compound  system  functional  remark  ⁶⁷Zn quadrupolar coupling constant C_Q [MHz]
amorphous InGaZnO4 of low density (5.24 g/cm³)  Zn atom (bonded to 4 O; 3.86 Å from the defect) at an O vacancy holding one H (charge -1; as H on metal; the missing O was bonded to 1 In, 1 Ga and 1 Zn; nearest metals In at 1.5 Å, Ga at 1.7 Å, Zn at 1.9 Å, Zn at 3.4 Å and Zn at 3.4 Å)  LAK on r2SCAN geometries  such values missed their lab check; a learned potential made the glass; metals trap two of the electrons, and in HSE06 such forms are almost never as stable as charge +1  -22.6